DFT results

a bilayer of SnSSe (S-Sn-Se from the bottom) on PtSe2 in AbC BcA stacking, sites lettered from the bottom, anions in capitals, strained to a common lattice by r2SCAN+rVV10 (remark: not checked against measurements) => valence band maximum relative to the vacuum above (at 0.34 of the way from Γ to K) -5.672 eV, share of the valence band maximum on layer 1 from the bottom 89 %, share of the valence band maximum on layer 2 from the bottom 11 %, conduction band minimum relative to the vacuum above (at M) -5.049 eV, share of the conduction band minimum on layer 1 from the bottom 2 %, share of the conduction band minimum on layer 2 from the bottom 98 %